{"formula": "a-InGaZnO₄", "case": "In atom (bonded to 6 O at 2.10 to 2.38 Å), pristine structure from quench run 3", "xc": "LAK on r2SCAN geometries", "remark": "such values missed their lab check, which had only other elements; a learned potential made the glass", "quadrupole coupling C_Q of ¹¹⁵In [MHz]": -107}